reaction Ta((CH3)3CN)(N(CH3)2)3(NH2)* → Ta((CH3)3CN)(N(CH3)2)2(NH2)* + N(CH3)2* on N-terminated ε-TaN(10-11) by rev-vdW-DF2 -> breaking Ta-N bond distance at the TS 2.90 angstrom, imaginary frequency of the transition state (magnitude, rigid slab) 104 cm^-1, net adsorbate charge at the transition state from Bader analysis -0.90 e, change in forward activation energy on including zero-point energy 0.02 eV